DFT results

Q: What does PBEsol give for FeAsF6 (R-3) (remark: not the ground state)?
A: The Hill shear modulus is 24.81 GPa, the aggregate Young's modulus Y (VRH) is 49.73 GPa, the elastic constant C11 is 44.32 GPa, the elastic constant C12 is -17.94 GPa, the elastic constant C13 is 15.35 GPa and the elastic constant C33 is 67.66 GPa.

Task: estimate the SevenNet-l3i5 (machine-learned potential) result for AgHg2ScSe4 (I-42m).
Answer: Hill shear modulus 9.74 GPa, aggregate Young's modulus Y (VRH) 27.02 GPa, elastic constant C11 48.46 GPa, elastic constant C12 36.76 GPa, elastic constant C13 35.82 GPa and elastic constant C33 46.00 GPa

Q: What does MACE-MPA-0 (machine-learned potential) give for rhombohedral Ba2SrLu4O9 (R3)?
A: The Hill shear modulus is 56.49 GPa, the aggregate Young's modulus Y (VRH) is 145.2 GPa, the elastic constant C11 is 204.2 GPa, the elastic constant C12 is 85.06 GPa, the elastic constant C13 is 54.71 GPa and the elastic constant C33 is 218.0 GPa.

Task: estimate the Stillinger-Weber (force field) result for rhombohedral Cd2Zn5S5Te2 (R3m).
Answer: Hill shear modulus 37.57 GPa, aggregate Young's modulus Y (VRH) 98.98 GPa, elastic constant C11 161.4 GPa, elastic constant C12 73.63 GPa, elastic constant C13 55.90 GPa and elastic constant C33 128.6 GPa

Task: estimate the r2SCAN result for Fe3CuNi2Ge2 (Fmmm) (remark: doubtful).
Answer: Hill shear modulus 63.12 GPa, aggregate Young's modulus Y (VRH) 167.9 GPa, Poisson's ratio (Voigt–Reuss–Hill average) 0.330, longitudinal wave velocity of the polycrystalline aggregate 5.377 km s⁻¹, transverse elastic wave velocity in the polycrystal 2.710 km s⁻¹ and ΘD (elastic) 396.0 K

Task: estimate the PET-OMat-S (machine-learned potential) result for Ba2TeCl2 (P-3m1).
Answer: Hill shear modulus 12.65 GPa, aggregate Young's modulus Y (VRH) 33.01 GPa, elastic constant C11 43.88 GPa, elastic constant C12 21.22 GPa, elastic constant C13 21.56 GPa and elastic constant C33 37.98 GPa

Q: What does MACE-MPA-0 (machine-learned potential) give for cubic HfPd4Au (F-43m)?
A: The Hill shear modulus is 63.23 GPa, the aggregate Young's modulus Y (VRH) is 169.3 GPa, the elastic constant C11 is 243.0 GPa, the elastic constant C12 is 141.7 GPa, the elastic constant C44 is 73.30 GPa and the Poisson's ratio (Voigt–Reuss–Hill average) is 0.339.

Task: estimate the PBEsol result for tetragonal ordered Mg0.2Hg0.8Se (I-4).
Answer: Hill shear modulus 14.08 GPa, aggregate Young's modulus Y (VRH) 38.62 GPa, elastic constant C11 65.27 GPa, elastic constant C12 40.33 GPa, elastic constant C13 45.11 GPa and elastic constant C33 60.06 GPa

Task: estimate the PET-OMAD-S (machine-learned potential) result for V3Mo (Fm-3m).
Answer: Hill shear modulus 25.07 GPa, aggregate Young's modulus Y (VRH) 71.97 GPa, elastic constant C11 265.6 GPa, elastic constant C12 146.7 GPa, elastic constant C44 12.82 GPa and Poisson's ratio (Voigt–Reuss–Hill average) 0.436

Task: estimate the PBEsol result for NaPSe2 (R-3m).
Answer: Hill shear modulus 30.74 GPa, aggregate Young's modulus Y (VRH) 76.10 GPa, elastic constant C11 106.9 GPa, elastic constant C12 23.36 GPa and elastic constant C13 26.20 GPa

Task: estimate the PET-MAD-S 1.6 (machine-learned potential) result for orthorhombic HfNb2TaC4 (Pmmm).
Answer: Hill shear modulus 166.7 GPa, aggregate Young's modulus Y (VRH) 411.1 GPa, Poisson's ratio (Voigt–Reuss–Hill average) 0.233, longitudinal wave velocity of the polycrystalline aggregate 6.675 km s⁻¹, transverse elastic wave velocity in the polycrystal 3.937 km s⁻¹ and ΘD (elastic) 576.2 K

Q: What does r2SCAN give for monoclinic PtAs2 (platinum diarsenide) (C2/c)?
A: The Hill shear modulus is 57.04 GPa, the aggregate Young's modulus Y (VRH) is 144.7 GPa, the Poisson's ratio (Voigt–Reuss–Hill average) is 0.269, the longitudinal wave velocity of the polycrystalline aggregate is 4.356 km s⁻¹ and the transverse elastic wave velocity in the polycrystal is 2.450 km s⁻¹.

Task: estimate the PET-OMat-S (machine-learned potential) result for trigonal Ga3B3As4Sb2 (P3m1).
Answer: Hill shear modulus 41.60 GPa, aggregate Young's modulus Y (VRH) 104.9 GPa, elastic constant C11 120.0 GPa, elastic constant C12 36.10 GPa, elastic constant C13 49.29 GPa and elastic constant C33 160.1 GPa

Q: What does PET-OMat-S (machine-learned potential) give for rhombohedral CdGaAsSe (R3m)?
A: The Hill shear modulus is 24.61 GPa, the aggregate Young's modulus Y (VRH) is 63.32 GPa, the elastic constant C11 is 82.62 GPa, the elastic constant C12 is 30.36 GPa, the elastic constant C13 is 29.41 GPa and the elastic constant C33 is 103.2 GPa.

Task: estimate the MACE-MPA-0 (machine-learned potential) result for cubic Pb2AlTaO6 (Fm-3m).
Answer: Hill shear modulus 80.39 GPa, aggregate Young's modulus Y (VRH) 207.7 GPa, elastic constant C11 243.5 GPa, elastic constant C12 127.7 GPa, elastic constant C44 100.2 GPa and highest zone-center phonon frequency of the computed cell 765.5 cm⁻¹

Task: estimate the PBEsol result for tetragonal AgPdAu6 (I4/mmm).
Answer: Hill shear modulus 29.67 GPa, aggregate Young's modulus Y (VRH) 84.17 GPa, elastic constant C11 194.7 GPa, elastic constant C12 157.2 GPa, elastic constant C13 162.1 GPa and elastic constant C33 192.4 GPa

Task: estimate the PET-MAD-S 1.6 (machine-learned potential) result for trigonal SrInO6I (P312).
Answer: Hill shear modulus 40.25 GPa, aggregate Young's modulus Y (VRH) 104.5 GPa, elastic constant C11 200.2 GPa, elastic constant C12 100.8 GPa, elastic constant C13 49.72 GPa and elastic constant C33 81.40 GPa

Task: estimate the PBEsol result for monoclinic HfSn3S6Se2 (C2/m).
Answer: Hill shear modulus 24.16 GPa, aggregate Young's modulus Y (VRH) 59.97 GPa, Poisson's ratio (Voigt–Reuss–Hill average) 0.241, longitudinal wave velocity of the polycrystalline aggregate 3.709 km s⁻¹ and transverse elastic wave velocity in the polycrystal 2.166 km s⁻¹

Task: estimate the PET-OMat-S (machine-learned potential) result for Pd4ZnGaP (P4/mmm).
Answer: Hill shear modulus 42.57 GPa, aggregate Young's modulus Y (VRH) 116.1 GPa, elastic constant C11 184.6 GPa, elastic constant C12 123.8 GPa, elastic constant C13 115.3 GPa and elastic constant C33 204.2 GPa

Task: estimate the PBEsol result for NaAgN2O6 (R-3).
Answer: Hill shear modulus 11.63 GPa, aggregate Young's modulus Y (VRH) 31.54 GPa, highest zone-center phonon frequency of the computed cell 1363 cm⁻¹, alloy formation enthalpy from the R-3c parent compounds NaNO3 and AgNO3 -1.027 meV atom⁻¹, Poisson's ratio (Voigt–Reuss–Hill average) 0.355 and longitudinal wave velocity of the polycrystalline aggregate 3.916 km s⁻¹

Q: What does optPBE-vdW give for monoclinic PoTe3Cl4 (Cm)?
A: The Hill shear modulus is 8.51 GPa, the aggregate Young's modulus Y (VRH) is 20.78 GPa, the highest zone-center phonon frequency of the computed cell is 284.9 cm⁻¹, the alloy formation enthalpy from the C2/m parent compounds PoCl and TeCl is -0.558 meV atom⁻¹ and the Poisson's ratio (Voigt–Reuss–Hill average) is 0.220.

Task: estimate the MACE-MPA-0 (machine-learned potential) result for tetragonal RhNi2Zn3 (P4/mmm).
Answer: Hill shear modulus 55.18 GPa, aggregate Young's modulus Y (VRH) 147.0 GPa, elastic constant C11 170.9 GPa, elastic constant C12 134.5 GPa, elastic constant C13 127.3 GPa and elastic constant C33 190.4 GPa

Q: What does EAM (force field) give for tetragonal PtAu2Cu4 (I4/mmm) (remark: doubtful: it relaxed to a cell whose proportions differ from the given one's by over 8%)?
A: The Hill shear modulus is 30.02 GPa, the aggregate Young's modulus Y (VRH) is 82.69 GPa, the elastic constant C11 is 178.2 GPa, the elastic constant C12 is 62.04 GPa, the elastic constant C13 is 97.86 GPa and the elastic constant C33 is 138.6 GPa.

Task: estimate the PET-OMAD-S (machine-learned potential) result for Zr2AgZn6 (P6/mmm).
Answer: Hill shear modulus 38.62 GPa, aggregate Young's modulus Y (VRH) 102.1 GPa, elastic constant C11 170.6 GPa, elastic constant C12 68.41 GPa, elastic constant C13 77.43 GPa and elastic constant C33 99.45 GPa